Relaxed structures from a DFT study of these cases:
- bis(acetylacetonato)dioxomolybdenum adsorbed on bare Cu(111)
- the reaction MoO2(acac)2 → C10H13MoO6* + H* (by C-H scission; MoO2(acac)2 = bis(acetylacetonato)dioxomolybdenum) on bare Cu(111)
- the reaction MoO2(acac)2 → MoO2(acac)* + acac* (MoO2(acac)2 = bis(acetylacetonato)dioxomolybdenum) on bare Cu(111)
- the reaction MoO2(acac)2 → MoO(acac)2* + O* (MoO2(acac)2 = bis(acetylacetonato)dioxomolybdenum) on bare Cu(111)

They can include metastable forms and reference structures, such as a clean host or a free molecule. Learned potentials proposed many of the starting structures, and made any amorphous part.

A slab (C10Cu108H14MoO6), relaxed in r2SCAN+rVV10 with the first 54 atoms held:
139
Lattice="13.0813 0 0 -6.5407 11.3288 0 0 0 30" pbc="T T F"
Cu 2.907 0 6
Cu 7.267 0 6
Cu 11.628 0 6
Cu 0.727 1.259 6
Cu 5.087 1.259 6
Cu 9.448 1.259 6
Cu -1.454 2.518 6
Cu 2.907 2.518 6
Cu 7.267 2.518 6
Cu 0.727 3.776 6
Cu 5.087 3.776 6
Cu 9.448 3.776 6
Cu -1.454 5.035 6
Cu 2.907 5.035 6
Cu 7.267 5.035 6
Cu -3.634 6.294 6
Cu 0.727 6.294 6
Cu 5.087 6.294 6
Cu -1.454 7.552 6
Cu 2.907 7.552 6
Cu 7.267 7.552 6
Cu -3.634 8.811 6
Cu 0.727 8.811 6
Cu 5.087 8.811 6
Cu -5.814 10.07 6
Cu -1.454 10.07 6
Cu 2.907 10.07 6
Cu 1.454 0 8.056
Cu 5.814 0 8.056
Cu 10.174 0 8.056
Cu -0.727 1.259 8.056
Cu 3.634 1.259 8.056
Cu 7.994 1.259 8.056
Cu 1.454 2.518 8.056
Cu 5.814 2.518 8.056
Cu 10.174 2.518 8.056
Cu -0.727 3.776 8.056
Cu 3.634 3.776 8.056
Cu 7.994 3.776 8.056
Cu -2.907 5.035 8.056
Cu 1.454 5.035 8.056
Cu 5.814 5.035 8.056
Cu -0.727 6.294 8.056
Cu 3.634 6.294 8.056
Cu 7.994 6.294 8.056
Cu -2.907 7.552 8.056
Cu 1.454 7.552 8.056
Cu 5.814 7.552 8.056
Cu -5.087 8.811 8.056
Cu -0.727 8.811 8.056
Cu 3.634 8.811 8.056
Cu -2.907 10.07 8.056
Cu 1.454 10.07 8.056
Cu 5.814 10.07 8.056
Cu 4.361 0.002 10.099
Cu 2.184 1.261 10.097
Cu 6.542 1.254 10.092
Cu 10.907 1.265 10.113
Cu -0.002 2.52 10.108
Cu 4.368 2.518 10.094
Cu 8.724 2.521 10.108
Cu 2.174 3.775 10.117
Cu 6.541 3.776 10.094
Cu 10.898 3.776 10.129
Cu -0.002 5.031 10.109
Cu 4.367 5.034 10.093
Cu 8.725 5.03 10.108
Cu -2.173 6.284 10.118
Cu 2.182 6.29 10.097
Cu 6.543 6.296 10.092
Cu 4.363 7.55 10.095
Cu -4.364 7.561 10.086
Cu -0.002 7.551 10.097
Cu -2.184 8.815 10.092
Cu 2.178 8.807 10.095
Cu 6.536 8.814 10.096
Cu -4.363 10.074 10.097
Cu -0.005 10.068 10.094
Cu 4.355 10.065 10.093
Cu 2.177 11.321 10.088
Cu 6.537 11.327 10.095
Cu 0.752 1.214 12.117
Cu 9.429 1.235 12.118
Cu 5.09 1.253 12.139
Cu 2.932 2.504 12.135
Cu 7.245 2.508 12.124
Cu 5.091 3.775 12.14
Cu 2.934 5.044 12.133
Cu 7.246 5.042 12.125
Cu 0.751 6.332 12.127
Cu 5.088 6.296 12.139
Cu 9.425 6.316 12.112
Cu -1.455 7.584 12.135
Cu 2.92 7.56 12.128
Cu 7.259 7.555 12.127
Cu -3.636 8.819 12.13
Cu 0.727 8.825 12.132
Cu 5.086 8.806 12.139
Cu -1.452 10.073 12.14
Cu 2.904 10.061 12.132
Cu 7.268 10.056 12.139
Cu -3.623 11.32 12.139
Cu 0.722 11.324 12.13
Cu 5.085 11.298 12.133
Cu 11.592 2.446 12.168
Cu 0.803 3.78 12.153
Cu 9.393 3.777 12.189
Cu -1.483 5.112 12.174
O -0.733 3.782 13.467
H 1.116 7.964 14.807
H 9.446 0.573 14.877
H -3.622 7.181 14.878
H 8.056 3.866 14.958
H 7.951 6.235 15
H 2.598 7.052 14.978
H 7.94 1.508 15.065
C 9.132 3.866 15.077
O 0.653 5.367 15.168
C 9.754 2.639 15.306
Mo -0.467 3.676 15.324
C 9.779 5.11 15.281
C 8.959 1.381 15.429
C 8.959 6.358 15.394
O 0.733 2.512 15.474
O 11.019 2.501 15.517
O -2.057 5.222 15.457
C 1.73 7.416 15.534
C 0.944 6.261 16.048
H 2.046 8.092 16.325
H 8.931 1.086 16.483
H 8.897 6.629 16.453
O -0.535 4.11 17.361
C 0.571 6.202 17.389
C -0.13 5.146 17.98
H 0.874 7.021 18.024
C -0.449 5.18 19.441
H -1.534 5.224 19.562
H -0.116 4.25 19.903
H 0.004 6.029 19.946

A slab (C10Cu108H14MoO6), relaxed in r2SCAN+rVV10 with the first 54 atoms held:
139
Lattice="13.0813 0 0 -6.5407 11.3288 0 0 0 30" pbc="T T F"
Cu 2.907 0 6
Cu 7.267 0 6
Cu 11.628 0 6
Cu 0.727 1.259 6
Cu 5.087 1.259 6
Cu 9.448 1.259 6
Cu -1.454 2.518 6
Cu 2.907 2.518 6
Cu 7.267 2.518 6
Cu 0.727 3.776 6
Cu 5.087 3.776 6
Cu 9.448 3.776 6
Cu -1.454 5.035 6
Cu 2.907 5.035 6
Cu 7.267 5.035 6
Cu -3.634 6.294 6
Cu 0.727 6.294 6
Cu 5.087 6.294 6
Cu -1.454 7.552 6
Cu 2.907 7.552 6
Cu 7.267 7.552 6
Cu -3.634 8.811 6
Cu 0.727 8.811 6
Cu 5.087 8.811 6
Cu -5.814 10.07 6
Cu -1.454 10.07 6
Cu 2.907 10.07 6
Cu 1.454 0 8.056
Cu 5.814 0 8.056
Cu 10.174 0 8.056
Cu -0.727 1.259 8.056
Cu 3.634 1.259 8.056
Cu 7.994 1.259 8.056
Cu 1.454 2.518 8.056
Cu 5.814 2.518 8.056
Cu 10.174 2.518 8.056
Cu -0.727 3.776 8.056
Cu 3.634 3.776 8.056
Cu 7.994 3.776 8.056
Cu -2.907 5.035 8.056
Cu 1.454 5.035 8.056
Cu 5.814 5.035 8.056
Cu -0.727 6.294 8.056
Cu 3.634 6.294 8.056
Cu 7.994 6.294 8.056
Cu -2.907 7.552 8.056
Cu 1.454 7.552 8.056
Cu 5.814 7.552 8.056
Cu -5.087 8.811 8.056
Cu -0.727 8.811 8.056
Cu 3.634 8.811 8.056
Cu -2.907 10.07 8.056
Cu 1.454 10.07 8.056
Cu 5.814 10.07 8.056
Cu 8.719 0.001 10.088
Cu 2.184 1.256 10.091
Cu 6.542 1.26 10.096
Cu 10.909 1.257 10.124
Cu -0.01 2.516 10.107
Cu 4.365 2.515 10.094
Cu 8.718 2.525 10.09
Cu -2.181 3.775 10.106
Cu 2.18 3.773 10.093
Cu 6.538 3.779 10.097
Cu -0.005 5.037 10.093
Cu 4.357 5.03 10.093
Cu 8.718 5.039 10.095
Cu -2.181 6.295 10.095
Cu 2.178 6.287 10.093
Cu 6.537 6.292 10.096
Cu -4.358 7.553 10.094
Cu 0.001 7.551 10.096
Cu 4.365 7.561 10.125
Cu -2.175 8.812 10.092
Cu 2.179 8.804 10.095
Cu 6.537 8.814 10.116
Cu -4.374 10.07 10.122
Cu 0.003 10.068 10.096
Cu 4.363 10.067 10.108
Cu -2.173 11.327 10.091
Cu 6.54 11.322 10.109
Cu 2.934 0.009 12.131
Cu 7.253 0.002 12.136
Cu 11.588 0.049 12.148
Cu 0.759 1.29 12.108
Cu 5.09 1.259 12.139
Cu 9.417 1.267 12.116
Cu 2.923 2.524 12.124
Cu 7.259 2.518 12.131
Cu 0.729 3.794 12.117
Cu 5.087 3.772 12.138
Cu 9.439 3.782 12.128
Cu -1.454 5.043 12.136
Cu 2.906 5.031 12.131
Cu 7.267 5.022 12.14
Cu -3.624 6.284 12.138
Cu 0.722 6.292 12.137
Cu 5.085 6.267 12.136
Cu -1.451 7.548 12.135
Cu 2.882 7.536 12.137
Cu 7.29 7.511 12.117
Cu -3.613 8.798 12.129
Cu 0.714 8.804 12.14
Cu -1.449 10.069 12.132
Cu 2.857 10.067 12.111
Cu -1.458 2.539 12.191
Cu 5.048 8.747 12.184
Cu -5.745 10.064 12.183
O 5.791 10.086 13.504
H -2.777 9.639 14.716
H 2.007 2.742 14.815
H 8.617 1.355 14.857
H 0.766 4.025 14.93
O 0.409 0.796 15.058
C 0.027 2.001 15.131
C -1.336 2.383 15.131
H -1.571 3.438 15.139
H 9.18 3.008 15.205
C 10.696 1.485 15.303
C 1.082 3.049 15.304
H -3.272 8.055 15.27
O -5.387 9.488 15.304
O 10.85 0.206 15.401
Mo 5.804 10.23 15.374
C 9.29 1.958 15.473
C -3.104 9.081 15.606
O 4.965 8.878 15.897
C -4.382 9.674 16.084
H 1.287 3.147 16.376
H -2.318 9.114 16.356
H 8.991 1.814 16.516
C -4.436 10.375 17.287
O 6.326 10.847 17.301
H -3.519 10.472 17.849
C -5.604 10.902 17.845
H 0.602 1.263 19.082
C 0.975 0.241 19.184
H 1.974 0.258 19.611
H -6.247 11.052 19.861

A slab (C10Cu108H14MoO6), relaxed in r2SCAN+rVV10 with the first 54 atoms held:
139
Lattice="13.0813 0 0 -6.5407 11.3288 0 0 0 30" pbc="T T F"
Cu 2.907 0 6
Cu 7.267 0 6
Cu 11.628 0 6
Cu 0.727 1.259 6
Cu 5.087 1.259 6
Cu 9.448 1.259 6
Cu -1.454 2.518 6
Cu 2.907 2.518 6
Cu 7.267 2.518 6
Cu 0.727 3.776 6
Cu 5.087 3.776 6
Cu 9.448 3.776 6
Cu -1.454 5.035 6
Cu 2.907 5.035 6
Cu 7.267 5.035 6
Cu -3.634 6.294 6
Cu 0.727 6.294 6
Cu 5.087 6.294 6
Cu -1.454 7.552 6
Cu 2.907 7.552 6
Cu 7.267 7.552 6
Cu -3.634 8.811 6
Cu 0.727 8.811 6
Cu 5.087 8.811 6
Cu -5.814 10.07 6
Cu -1.454 10.07 6
Cu 2.907 10.07 6
Cu 1.454 0 8.056
Cu 5.814 0 8.056
Cu 10.174 0 8.056
Cu -0.727 1.259 8.056
Cu 3.634 1.259 8.056
Cu 7.994 1.259 8.056
Cu 1.454 2.518 8.056
Cu 5.814 2.518 8.056
Cu 10.174 2.518 8.056
Cu -0.727 3.776 8.056
Cu 3.634 3.776 8.056
Cu 7.994 3.776 8.056
Cu -2.907 5.035 8.056
Cu 1.454 5.035 8.056
Cu 5.814 5.035 8.056
Cu -0.727 6.294 8.056
Cu 3.634 6.294 8.056
Cu 7.994 6.294 8.056
Cu -2.907 7.552 8.056
Cu 1.454 7.552 8.056
Cu 5.814 7.552 8.056
Cu -5.087 8.811 8.056
Cu -0.727 8.811 8.056
Cu 3.634 8.811 8.056
Cu -2.907 10.07 8.056
Cu 1.454 10.07 8.056
Cu 5.814 10.07 8.056
Cu 0 0.004 10.093
Cu 8.728 0.012 10.134
Cu 2.183 1.256 10.095
Cu 6.539 1.255 10.099
Cu 10.887 1.258 10.132
Cu 0.008 2.517 10.089
Cu 4.361 2.517 10.095
Cu 8.727 2.503 10.131
Cu -2.18 3.777 10.101
Cu 2.184 3.778 10.096
Cu 6.542 3.782 10.105
Cu 0.011 5.034 10.091
Cu 4.359 5.039 10.097
Cu 8.713 5.037 10.095
Cu -2.179 6.292 10.092
Cu 2.183 6.297 10.096
Cu 6.544 6.285 10.125
Cu 0 7.548 10.097
Cu 4.356 7.56 10.091
Cu 8.714 7.557 10.092
Cu -2.184 8.806 10.097
Cu 2.175 8.812 10.095
Cu 6.535 8.816 10.093
Cu -4.366 10.067 10.096
Cu -0.004 10.061 10.091
Cu 4.358 10.072 10.099
Cu -2.187 11.316 10.087
Cu 5.048 1.233 12.113
Cu 0.733 1.255 12.135
Cu -1.413 2.519 12.12
Cu 2.889 2.514 12.131
Cu 7.182 2.452 12.111
Cu 0.736 3.779 12.139
Cu 5.031 3.782 12.132
Cu 9.527 3.824 12.102
Cu 2.892 5.04 12.141
Cu -1.42 5.056 12.123
Cu -3.613 6.347 12.112
Cu 0.733 6.296 12.136
Cu 5.064 6.309 12.131
Cu 2.904 7.545 12.141
Cu -1.444 7.563 12.135
Cu 7.265 7.576 12.138
Cu -3.633 8.824 12.141
Cu 0.725 8.801 12.137
Cu 5.087 8.808 12.138
Cu 2.91 10.033 12.133
Cu -5.81 10.068 12.137
Cu -1.463 10.059 12.136
Cu -3.644 11.323 12.131
Cu 0.704 11.291 12.125
Cu 5.116 11.306 12.13
Cu 7.233 5.102 12.188
Cu 9.481 1.205 12.273
O 7.989 3.726 13.427
O 9.344 1.576 14.289
H 4.646 0.882 14.725
H -0.569 5.302 14.893
Mo 8.561 2.934 15.031
H 5.392 6.759 15.016
O 10.135 4.217 15.062
H 3.509 2.157 15.232
H -1.762 6.547 15.166
C 4.47 1.689 15.442
O 6.773 2.148 15.383
C 5.588 2.675 15.396
C 5.359 4.043 15.438
H 4.335 4.386 15.382
C 6.366 4.994 15.716
C -1.245 5.713 15.651
O 7.585 4.686 15.876
C 5.977 6.43 15.882
C -2.241 4.675 16.033
H 6.865 7.051 15.976
H 4.44 1.235 16.438
H -0.671 6.074 16.501
H 5.343 6.555 16.764
O 9.038 2.612 17.014
C -2.362 4.243 17.354
C 9.853 3.234 17.777
H -1.718 4.699 18.092
C 9.838 2.798 19.208
H 10.064 1.732 19.259
H 8.83 2.929 19.607
H 10.548 3.352 19.817

A slab (C10Cu108H14MoO6), relaxed in r2SCAN+rVV10 with the first 54 atoms held:
139
Lattice="13.0813 0 0 -6.5407 11.3288 0 0 0 30" pbc="T T F"
Cu 2.907 0 6
Cu 7.267 0 6
Cu 11.628 0 6
Cu 0.727 1.259 6
Cu 5.087 1.259 6
Cu 9.448 1.259 6
Cu -1.454 2.518 6
Cu 2.907 2.518 6
Cu 7.267 2.518 6
Cu 0.727 3.776 6
Cu 5.087 3.776 6
Cu 9.448 3.776 6
Cu -1.454 5.035 6
Cu 2.907 5.035 6
Cu 7.267 5.035 6
Cu -3.634 6.294 6
Cu 0.727 6.294 6
Cu 5.087 6.294 6
Cu -1.454 7.552 6
Cu 2.907 7.552 6
Cu 7.267 7.552 6
Cu -3.634 8.811 6
Cu 0.727 8.811 6
Cu 5.087 8.811 6
Cu -5.814 10.07 6
Cu -1.454 10.07 6
Cu 2.907 10.07 6
Cu 1.454 0 8.056
Cu 5.814 0 8.056
Cu 10.174 0 8.056
Cu -0.727 1.259 8.056
Cu 3.634 1.259 8.056
Cu 7.994 1.259 8.056
Cu 1.454 2.518 8.056
Cu 5.814 2.518 8.056
Cu 10.174 2.518 8.056
Cu -0.727 3.776 8.056
Cu 3.634 3.776 8.056
Cu 7.994 3.776 8.056
Cu -2.907 5.035 8.056
Cu 1.454 5.035 8.056
Cu 5.814 5.035 8.056
Cu -0.727 6.294 8.056
Cu 3.634 6.294 8.056
Cu 7.994 6.294 8.056
Cu -2.907 7.552 8.056
Cu 1.454 7.552 8.056
Cu 5.814 7.552 8.056
Cu -5.087 8.811 8.056
Cu -0.727 8.811 8.056
Cu 3.634 8.811 8.056
Cu -2.907 10.07 8.056
Cu 1.454 10.07 8.056
Cu 5.814 10.07 8.056
Cu 0 0.004 10.095
Cu 2.185 1.255 10.096
Cu 6.545 1.265 10.124
Cu 10.9 1.259 10.095
Cu 0.013 2.518 10.087
Cu 4.358 2.51 10.091
Cu 8.713 2.515 10.105
Cu -2.179 3.776 10.1
Cu 2.185 3.776 10.096
Cu 6.542 3.769 10.096
Cu 0.008 5.037 10.09
Cu 4.36 5.038 10.092
Cu 8.728 5.047 10.131
Cu -2.196 6.294 10.134
Cu 2.183 6.296 10.096
Cu 6.539 6.294 10.102
Cu -4.354 7.54 10.132
Cu 0 7.548 10.095
Cu 4.354 7.563 10.09
Cu -2.183 8.808 10.1
Cu 2.174 8.813 10.095
Cu 6.536 8.819 10.089
Cu -4.366 10.068 10.094
Cu -0.006 10.063 10.092
Cu 4.356 10.073 10.095
Cu -2.183 11.32 10.093
Cu 2.175 11.326 10.097
Cu 2.905 0.004 12.141
Cu 5.064 1.244 12.134
Cu 9.467 1.206 12.132
Cu 0.734 1.252 12.131
Cu -1.416 2.496 12.113
Cu 2.894 2.51 12.141
Cu 9.541 3.734 12.113
Cu 0.737 3.773 12.135
Cu 5.029 3.767 12.111
Cu -1.413 5.033 12.125
Cu 2.891 5.038 12.133
Cu 7.186 5.08 12.103
Cu 0.733 6.297 12.136
Cu 5.05 6.312 12.122
Cu -1.426 7.574 12.133
Cu 2.898 7.556 12.135
Cu 7.242 7.587 12.121
Cu -3.63 8.848 12.132
Cu 0.731 8.812 12.141
Cu 5.077 8.818 12.139
Cu -5.816 10.077 12.136
Cu -1.453 10.072 12.139
Cu 2.907 10.054 12.141
Cu 0.722 11.301 12.135
Cu 5.096 11.315 12.132
Cu 7.224 2.453 12.187
Cu -3.607 6.349 12.273
O 8.031 3.794 13.427
O 9.222 6.043 14.28
H -0.909 2.333 14.766
H 4.418 6.963 14.871
H 5.973 0.865 15.031
Mo 8.431 4.692 15.031
O 6.535 5.425 15.055
H 11.617 0.701 15.22
H 3.931 5.313 15.174
H 9.274 0.31 15.417
C 10.139 2.247 15.404
O 10.008 3.535 15.374
C 9.062 1.369 15.462
C 11.547 1.761 15.458
C 4.401 6.183 15.642
C 7.742 1.776 15.737
C 6.657 0.758 15.882
O 7.41 2.993 15.894
H 0.495 11.067 15.889
C 5.799 5.84 16.021
H 11.94 1.929 16.466
H 3.808 6.517 16.49
H 6.078 0.96 16.784
O 8.486 5.299 17.005
C 6.245 5.986 17.335
C 7.55 5.733 17.759
H 5.536 6.344 18.067
C 7.946 5.978 19.181
H 8.761 6.704 19.204
H 8.336 5.05 19.604
H 7.119 6.339 19.786

A slab (C10Cu108H14MoO6, net moment 0.9 μB), relaxed in r2SCAN+rVV10 with the first 54 atoms held:
139
Lattice="13.0813 0 0 -6.5407 11.3288 0 0 0 30" pbc="T T F"
Cu 2.907 0 6
Cu 7.267 0 6
Cu 11.628 0 6
Cu 0.727 1.259 6
Cu 5.087 1.259 6
Cu 9.448 1.259 6
Cu -1.454 2.518 6
Cu 2.907 2.518 6
Cu 7.267 2.518 6
Cu 0.727 3.776 6
Cu 5.087 3.776 6
Cu 9.448 3.776 6
Cu -1.454 5.035 6
Cu 2.907 5.035 6
Cu 7.267 5.035 6
Cu -3.634 6.294 6
Cu 0.727 6.294 6
Cu 5.087 6.294 6
Cu -1.454 7.552 6
Cu 2.907 7.552 6
Cu 7.267 7.552 6
Cu -3.634 8.811 6
Cu 0.727 8.811 6
Cu 5.087 8.811 6
Cu -5.814 10.07 6
Cu -1.454 10.07 6
Cu 2.907 10.07 6
Cu 1.454 0 8.056
Cu 5.814 0 8.056
Cu 10.174 0 8.056
Cu -0.727 1.259 8.056
Cu 3.634 1.259 8.056
Cu 7.994 1.259 8.056
Cu 1.454 2.518 8.056
Cu 5.814 2.518 8.056
Cu 10.174 2.518 8.056
Cu -0.727 3.776 8.056
Cu 3.634 3.776 8.056
Cu 7.994 3.776 8.056
Cu -2.907 5.035 8.056
Cu 1.454 5.035 8.056
Cu 5.814 5.035 8.056
Cu -0.727 6.294 8.056
Cu 3.634 6.294 8.056
Cu 7.994 6.294 8.056
Cu -2.907 7.552 8.056
Cu 1.454 7.552 8.056
Cu 5.814 7.552 8.056
Cu -5.087 8.811 8.056
Cu -0.727 8.811 8.056
Cu 3.634 8.811 8.056
Cu -2.907 10.07 8.056
Cu 1.454 10.07 8.056
Cu 5.814 10.07 8.056
Cu 0 0.004 10.094
Cu 2.185 1.255 10.095
Cu 6.545 1.266 10.125
Cu 10.898 1.26 10.097
Cu 0.015 2.518 10.085
Cu 4.36 2.51 10.091
Cu 8.714 2.516 10.107
Cu -2.18 3.776 10.102
Cu 2.185 3.775 10.095
Cu 6.543 3.768 10.098
Cu 0.008 5.037 10.089
Cu 4.362 5.038 10.093
Cu 8.729 5.046 10.132
Cu -2.197 6.293 10.135
Cu 2.183 6.296 10.096
Cu 6.539 6.292 10.103
Cu -4.354 7.539 10.132
Cu 0 7.548 10.095
Cu 4.354 7.564 10.089
Cu -2.182 8.808 10.1
Cu 2.175 8.813 10.095
Cu 6.537 8.819 10.089
Cu -4.365 10.068 10.094
Cu -0.006 10.063 10.092
Cu 4.357 10.073 10.094
Cu -2.183 11.32 10.092
Cu 2.175 11.327 10.098
Cu 2.905 0.003 12.14
Cu 5.063 1.242 12.133
Cu 9.467 1.205 12.135
Cu 0.736 1.252 12.13
Cu -1.412 2.495 12.109
Cu 2.895 2.51 12.141
Cu 9.549 3.737 12.118
Cu 0.74 3.773 12.134
Cu 5.027 3.767 12.11
Cu -1.409 5.034 12.126
Cu 2.892 5.038 12.133
Cu 7.186 5.085 12.106
Cu 0.734 6.297 12.136
Cu 5.049 6.314 12.12
Cu -1.425 7.573 12.133
Cu 2.898 7.557 12.135
Cu 7.242 7.589 12.12
Cu -3.631 8.848 12.131
Cu 0.731 8.811 12.14
Cu 5.077 8.82 12.137
Cu -5.817 10.077 12.136
Cu -1.453 10.07 12.138
Cu 2.907 10.054 12.14
Cu 0.721 11.3 12.133
Cu 5.097 11.316 12.13
Cu 7.221 2.449 12.192
Cu -3.604 6.353 12.273
O 8.033 3.804 13.396
O 9.223 6.072 14.284
H -0.906 2.345 14.743
H 4.421 7.02 14.868
H 5.976 0.887 14.986
Mo 8.423 4.731 15.038
O 6.512 5.442 15.043
H 11.612 0.713 15.192
H 3.913 5.377 15.173
H 9.272 0.33 15.345
C 9.061 1.389 15.402
C 11.546 1.774 15.431
C 10.139 2.27 15.375
O 10.016 3.553 15.376
C 4.396 6.24 15.639
C 7.744 1.794 15.695
C 6.66 0.774 15.836
H 0.497 11.083 15.837
O 7.413 3.007 15.873
C 5.793 5.88 16.012
H 11.936 1.94 16.441
H 3.81 6.584 16.489
H 6.081 0.971 16.74
O 8.481 5.302 17.023
C 6.244 6.033 17.323
C 7.543 5.762 17.759
H 5.539 6.409 18.05
C 7.927 6.012 19.183
H 8.751 6.728 19.207
H 8.301 5.084 19.618
H 7.099 6.39 19.777

A slab (C10Cu108H14MoO6, net moment 0.8 μB), relaxed in r2SCAN+rVV10 with the first 54 atoms held:
139
Lattice="13.0813 0 0 -6.5407 11.3288 0 0 0 30" pbc="T T F"
Cu 2.907 0 6
Cu 7.267 0 6
Cu 11.628 0 6
Cu 0.727 1.259 6
Cu 5.087 1.259 6
Cu 9.448 1.259 6
Cu -1.454 2.518 6
Cu 2.907 2.518 6
Cu 7.267 2.518 6
Cu 0.727 3.776 6
Cu 5.087 3.776 6
Cu 9.448 3.776 6
Cu -1.454 5.035 6
Cu 2.907 5.035 6
Cu 7.267 5.035 6
Cu -3.634 6.294 6
Cu 0.727 6.294 6
Cu 5.087 6.294 6
Cu -1.454 7.553 6
Cu 2.907 7.553 6
Cu 7.267 7.553 6
Cu -3.634 8.811 6
Cu 0.727 8.811 6
Cu 5.087 8.811 6
Cu -5.814 10.07 6
Cu -1.453 10.07 6
Cu 2.907 10.07 6
Cu 1.454 0 8.056
Cu 5.814 0 8.056
Cu 10.174 0 8.056
Cu -0.727 1.259 8.056
Cu 3.634 1.259 8.056
Cu 7.994 1.259 8.056
Cu 1.454 2.518 8.056
Cu 5.814 2.518 8.056
Cu 10.174 2.518 8.056
Cu -0.727 3.776 8.056
Cu 3.634 3.776 8.056
Cu 7.994 3.776 8.056
Cu -2.907 5.035 8.056
Cu 1.454 5.035 8.056
Cu 5.814 5.035 8.056
Cu -0.727 6.294 8.056
Cu 3.634 6.294 8.056
Cu 7.994 6.294 8.056
Cu -2.907 7.553 8.056
Cu 1.454 7.553 8.056
Cu 5.814 7.553 8.056
Cu -5.087 8.811 8.056
Cu -0.727 8.811 8.056
Cu 3.634 8.811 8.056
Cu -2.907 10.07 8.056
Cu 1.454 10.07 8.056
Cu 5.814 10.07 8.056
Cu -0.002 0.011 10.13
Cu 2.189 1.258 10.073
Cu 6.543 1.257 10.079
Cu 10.903 1.259 10.113
Cu -0.017 2.519 10.104
Cu 4.344 2.517 10.112
Cu 8.733 2.526 10.133
Cu 2.183 3.778 10.079
Cu 6.538 3.782 10.078
Cu -0.006 5.018 10.13
Cu 4.361 5.037 10.088
Cu 8.728 5.028 10.109
Cu -2.168 6.271 10.118
Cu 2.174 6.289 10.087
Cu 6.539 6.301 10.086
Cu -0.002 7.545 10.088
Cu -4.362 7.557 10.082
Cu 4.354 7.551 10.091
Cu -2.18 8.804 10.09
Cu 2.189 8.826 10.13
Cu 6.538 8.815 10.085
Cu -4.354 10.07 10.082
Cu -0.002 10.061 10.09
Cu 4.353 10.073 10.109
Cu -2.173 11.326 10.089
Cu 2.182 11.321 10.1
Cu 10.894 3.78 10.188
Cu 5.07 1.255 12.131
Cu 9.369 1.282 12.12
Cu 7.203 2.517 12.098
Cu 11.654 2.465 12.148
Cu 0.782 3.777 12.147
Cu 5.071 3.779 12.123
Cu 2.928 5.058 12.117
Cu 7.216 5.058 12.102
Cu -3.65 6.332 12.094
Cu 0.754 6.315 12.119
Cu 5.083 6.292 12.135
Cu 2.912 7.544 12.137
Cu -1.447 7.578 12.122
Cu 7.272 7.552 12.131
Cu -3.626 8.806 12.131
Cu 0.715 8.805 12.135
Cu 5.11 8.764 12.109
Cu -5.778 10.043 12.115
Cu -1.458 10.062 12.137
Cu -3.607 11.301 12.106
Cu 0.669 11.32 12.105
Cu 0.784 1.245 12.151
Cu 2.924 2.517 12.183
Cu 9.351 3.822 12.244
Cu -1.406 5.082 12.249
Cu 2.877 10.02 12.218
Cu 5.177 11.274 12.162
H 1.47 2.511 13.108
O 10.22 0.077 13.473
O 11.339 2.533 14.187
C -1.177 4.827 14.323
C -2.129 3.782 14.352
H 1.878 0.011 14.49
C 9.544 4.066 14.504
H -0.153 4.535 14.535
H 9.271 5.11 14.623
H -1.48 5.792 14.717
H 6.471 2.917 14.927
C 8.592 3.14 14.952
H 7.015 4.61 15.007
O 8.81 1.882 15.125
O 12.384 0.111 15.18
Mo 10.439 0.721 15.271
C 7.222 3.594 15.342
C -4.943 11.168 15.541
H -5.105 10.093 15.636
C 0.326 0.564 15.815
H 2.413 0.163 16.183
O 3.273 10.853 16.255
H 7.139 3.546 16.432
C 0.308 1.648 16.692
O 11.049 2.017 16.778
H 1.255 1.96 17.108
C -0.84 2.314 17.127
H -1.109 4.356 17.593
C -0.73 3.457 18.085
H 0.292 3.629 18.412
H -1.372 3.27 18.947
